Simulation summary

Within HSE06 ΔSCF on r²SCAN+rVV10 geometries, a surface Ti atom (bonded to 5 O, and to S of the adsorbate; 0.7 Å below the adsorbate-free surface's top heavy atom) beside intact adsorbed EtSH on bare anatase TiO2(101) (coverage 0.86 per nm²) (remark: its lab check passed, but had no case like this; its calibration, in a metal, may not carry over; less sure for a transition metal in a compound) is found to have a Ti 2p3/2 core ionization energy (relative to the vacuum level of the surface with no adsorbate, calibrated using one experimental peak) of 463.52 eV.
Within RPBE ΔSCF on r²SCAN+rVV10 geometries, a surface Ti atom (bonded to 5 N, and to Cl of the adsorbate; 0.1 Å below the adsorbate-free surface's top heavy atom; one of 3 alike) beside reacted SiMeCl3 (split into CH3Cl2Si (on Ti) and Cl (on Ti)) on bare TiN(100) (coverage 0.86 per nm²) (remark: its lab check passed, but had no case like this; its calibration, in a metal, may not carry over; other products may be lower) is found to have a BE(Ti 2p3/2) relative to the Fermi edge with single-line experimental calibration of 454.95 eV.